Simulation summary

Within RPBE, Fe₂CoPd (P4mm, No. 99) is found to have a net magnetization of 1.91 μB per atom.
Li₂MnO₂F (Cc, No. 9) (+2% isotropic strain within the (001) plane) was studied in HSEsol, where its net magnetization equals 0.67 μB per atom.
Fe2Pt2Co3 (I4/mmm) (+3% biaxial strain in the (100) plane) was studied in PBE, where its net magnetization equals 1.64 μB per atom.
Within PBE+D3(BJ), WVS₄ (P6̄m2, No. 187) is found to have a net magnetization of 0.13 μB per atom.
ordered FeHf₀.₅Ti₀.₅O₃ (R3, No. 146) (at 1.5 GPa) was studied in LDA, where its net magnetization equals 0.00 μB per atom.
Within r²SCAN, VReO₃F₂ (Cmcm, No. 63) is found to have a net magnetization of 0.45 μB per atom.
Measurements on unstrained Pt3Fe (disordered fcc, Fm-3m) find a saturation moment per atom of 1 μB (disordered by cold working, low temperature). Pt₃Fe (Pm3̄m, No. 221) (using the Co₃Fe cell parameters) was studied in PBEsol, where its net magnetization equals 0.79 μB per atom.
Co₂Pd₄Ge₂Si (Pm, No. 6) (using the Pt₂Pd₄Ge₂Si cell parameters) was studied in PBE, where its net magnetization equals 0.21 μB per atom.